Simulation summary

Formula	System	Theory	Remark	E_des of the etch product [eV]
HfF4 (100) with one HfF4 unit added	reaction Hf(acac)2* + 2 F* → HfF2(acac)2(g) at the added Hf atom (originally bonded to 6 F), 1.52 nm² supercell	RPBE//r²SCAN+rVV10	not checked against measurements	0.19
α-AlF3(01-12) (CN = 5 site)	reaction AlI2* + F* → Al vacancy + AlFI2(g) at a top Al atom (originally bonded to 5 F), 1.92 nm² supercell	r²SCAN+rVV10	not checked against measurements; a state may be metastable	4.03
fluorinated α-Al2O3 (0001) surface with an F coverage of 15.3 nm⁻²	reaction Al(HCOO)3* → Al vacancy + Al(HCOO)3(g) at a top Al atom (originally bonded to 3 O and 3 F), 1.37 nm² supercell	r²SCAN+rVV10	not checked against measurements	3.16
amorphous HfOF2	reaction Hf(hfac)* + 3 F* → Hf vacancy + HfF3(hfac)(g) at a top Hf atom (originally bonded to 6 F), 1.39 nm² cell	HSE06-D3(BJ)//r²SCAN+rVV10	not checked against measurements; a state may be metastable; one site of one small amorphous model	2.74
MgCl2(10-14)	reaction Mg(Me2amd)2* → Mg vacancy + Mg(Me2amd)2(g) (Me2amd = N,N'-dimethylacetamidinate) at a top Mg atom (originally bonded to 5 Cl), 1.56 nm² cell	ωB97M-V//r²SCAN+rVV10	not checked against measurements	3.29
CuCl2(001)	reaction Cu(N2H4)2* + 2 Cl* → Cu vacancy + CuCl2(N2H4)2(g) at a top Cu atom (originally bonded to 4 Cl), 1.67 nm² cell	rev-vdW-DF2//r²SCAN+rVV10	not checked against measurements; a lower magnetic state may exist; a state may be metastable; its electronic state is in doubt	2.54
CuCl(110)	reaction Cu* + Cl* → Cu vacancy + CuCl(g) at a top Cu atom (originally bonded to 3 Cl), 1.60 nm² supercell	HSE06-D3(BJ)//r²SCAN+rVV10	not checked against measurements; the whole slab distorted, so it may not be the real surface	3.31
ZnF2(110)	reaction Zn(TMEDA)* + 2 F* → Zn vacancy + ZnF2(TMEDA)(g) (TMEDA = tetramethylethylenediamine) at a top Zn atom (originally bonded to 5 F), 1.65 nm² supercell	rev-vdW-DF2//r²SCAN+rVV10	not checked against measurements	3.76
fluorinated wurtzite ZnO (10-10) surface with an F coverage of 11.9 nm⁻²	reaction Zn(OH)* + F* → Zn vacancy + ZnF(OH)(g) at a top Zn atom (originally bonded to 4 F and 1 O), 1.34 nm² supercell	ωB97M-V//r²SCAN+rVV10	not checked against measurements; the surface is metastable, as it has a lower form	2.99
NiF2(110)	reaction NiCl* + F* → Ni vacancy + NiFCl(g) at a top Ni atom (originally bonded to 5 F), 1.20 nm² supercell	ωB97M-V//r²SCAN+rVV10	not checked against measurements; a state may be metastable	5.03
LaF3(0001)	reaction La(CH3CN)* + 3 F* → La vacancy + LaF3(CH3CN)(g) at a top La atom (originally bonded to 9 F), 1.33 nm² supercell	rev-vdW-DF2//r²SCAN+rVV10	not checked against measurements	5.03
NiCl2 (10-14) with one NiCl2 unit added	reaction Ni(NH3)* + 2 Cl* → NiCl2(NH3)(g) at the added Ni atom (originally bonded to 4 Cl), 1.44 nm² supercell	RPBE//r²SCAN+rVV10	not checked against measurements	0.35
Ru(0001) with an adatom	reaction RuCl2(CO)* → RuCl2(CO)(g) at the added Ru atom (originally bonded to 3 Ru), 1.57 nm² cell	r²SCAN+rVV10	not checked against measurements; a state may be metastable; another spin state is close in energy	4.74
fivefold site of ScF3(100)	reaction ScBr2* + F* → Sc vacancy + ScFBr2(g) at a top Sc atom (originally bonded to 5 F), 1.62 nm² supercell	rev-vdW-DF2//r²SCAN+rVV10	not checked against measurements; a state may be metastable; the vacancy's form may be peculiar to r2SCAN+rVV10	5.05
CaF2(111)	reaction Ca* + 2 F* → Ca vacancy + CaF2(g) at a top Ca atom (originally bonded to 7 F), 1.52 nm² supercell	HSE06-D3(BJ)//r²SCAN+rVV10	not checked against measurements	6.46
fivefold site of GaF3(01-12)	reaction Ga(hfac)3* → Ga vacancy + Ga(hfac)3(g) at a top Ga atom (originally bonded to 5 F), 2.01 nm² supercell	ωB97M-V//r²SCAN+rVV10	not checked against measurements; a state may be metastable; crowded by its periodic images	2.76
δ-ZnCl2(100)	reaction Zn(NMe2)* + Cl* → Zn vacancy + ZnCl(NMe2)(g) at a top Zn atom (originally bonded to 4 Cl), 1.82 nm² cell	ωB97M-V//r²SCAN+rVV10	not checked against measurements	3.22
a-AlOF	reaction Al(py)2* + 3 F* → Al vacancy + AlF3(py)2(g) (py = pyridine) at a top Al atom (originally bonded to 4 F and 2 O), for a reconstructed variant of the surface, lateral cell area 1.39 nm²	r²SCAN+rVV10	not checked against measurements; a state may be metastable; crowded by its periodic images; one site of one small amorphous model	3.41
In2O3(111) (bixbyite, Ia-3, fluorinated surface, 3.4 F/nm²)	reaction InH3* → In vacancy + InH3(g) at a top In atom (originally bonded to 3 O and 3 F), 1.78 nm² supercell	RPBE//r²SCAN+rVV10	not checked against measurements; a state may be metastable	1.24
YF3(010)	reaction Y(NH3)* + 3 F* → Y vacancy + YF3(NH3)(g) at a top Y atom (originally bonded to 8 F), 1.66 nm² supercell	RPBE//r²SCAN+rVV10	not checked against measurements	2.95
InF3(01-12)	reaction InCl* + 2 F* → In vacancy + InF2Cl(g) at a top In atom (originally bonded to 6 F), 1.17 nm² supercell	RPBE//r²SCAN+rVV10	not checked against measurements	2.96
surface-chlorinated monoclinic HfO2(-111) (Cl coverage: 9.2 atoms/nm²)	reaction HfI2* + 2 Cl* → Hf vacancy + HfCl2I2(g) at a top Hf atom (originally bonded to 4 O and 3 Cl), 1.31 nm² supercell	RPBE//r²SCAN+rVV10	not checked against measurements; includes the strain of a crowded layer; may include a rearrangement of the surface	-0.76
fluorinated m-ZrO2(-111) with 18.0 F/nm²	reaction Zr(NMe2)* + 3 F* → Zr vacancy + ZrF3(NMe2)(g) at a top Zr atom (originally bonded to already come out onto the surface, 6.4 Å from its site, and has 6 F), for a reconstructed variant of the surface, lateral cell area 1.33 nm²	HSE06-D3(BJ)//r²SCAN+rVV10	not checked against measurements; includes a rearrangement of the surface; the surface has many rebuilt forms, and lower ones may exist; the surface is metastable, as it has a lower form	2.81
fluorinated m-ZrO2(-111) with 18.0 F/nm²	reaction Zr(py)2* + 4 F* → Zr vacancy + ZrF4(py)2(g) (py = pyridine) at a top Zr atom (originally bonded to already come out onto the surface, 6.4 Å from its site, and has 6 F), for a reconstructed variant of the surface, lateral cell area 1.33 nm²	HSE06-D3(BJ)//r²SCAN+rVV10	not checked against measurements; crowded by its periodic images; includes a rearrangement of the surface; the surface has many rebuilt forms, and lower ones may exist; the surface is metastable, as it has a lower form	3.94
clean (100) surface of MgO	reaction MgCl2(NH3)* + 2 H* (on O) → Mg vacancy holding 2 H + MgCl2(NH3)(g) at a top Mg atom (originally bonded to 5 O), 1.41 nm² supercell	rev-vdW-DF2//r²SCAN+rVV10	not checked against measurements; a state may be metastable	2.56
CoCl2(10-14)	reaction Co(HCOO)2* → Co vacancy + Co(HCOO)2(g) at a top Co atom (originally bonded to 5 Cl), 1.49 nm² supercell	ωB97M-V//r²SCAN+rVV10	not checked against measurements	2.93
Ir(111) with one atom added on the surface	reaction Ir(acac)3* → Ir(acac)3(g) at the added Ir atom (originally bonded to 3 Ir), 1.59 nm² supercell	RPBE//r²SCAN+rVV10	not checked against measurements; a state may be metastable	-1.78
LiF(100)	reaction Li(NMe3)* + F* → Li vacancy + LiF(NMe3)(g) at a top Li atom (originally bonded to 5 F), 1.18 nm² supercell	rev-vdW-DF2//r²SCAN+rVV10	not checked against measurements	3.44
HfF4(100)	reaction Hf(hfac)* + 3 F* → Hf vacancy + HfF3(hfac)(g) at a top Hf atom (originally bonded to 6 F), 1.52 nm² supercell	RPBE//r²SCAN+rVV10	not checked against measurements	0.45
fluorine-passivated β-Ga2O3(010) with 11.6 fluorine atoms per nm²	reaction Ga(CH3COO)3* → Ga vacancy + Ga(CH3COO)3(g) at a top Ga atom (originally bonded to 3 F and 2 O), 1.37 nm² supercell	HSE06-D3(BJ)//r²SCAN+rVV10	not checked against measurements; a state may be metastable; the surface is metastable, as it has a lower form	5.16
bare CaO(100)	reaction Ca(Me2amd)2* + 2 H* (on O) → Ca vacancy holding 2 H + Ca(Me2amd)2(g) (Me2amd = N,N'-dimethylacetamidinate) at a top Ca atom (originally bonded to 5 O), 1.37 nm² cell	ωB97M-V//r²SCAN+rVV10	not checked against measurements; a state may be metastable	3.92
Y2O3(111) (bixbyite, Ia-3, fluorinated surface, 3.1 F/nm²)	reaction Y(CH3)3* → Y vacancy + Y(CH3)3(g) at a top Y atom (originally bonded to 3 O and 3 F), 1.94 nm² supercell	HSE06-D3(BJ)//r²SCAN+rVV10	not checked against measurements; a state may be metastable	7.78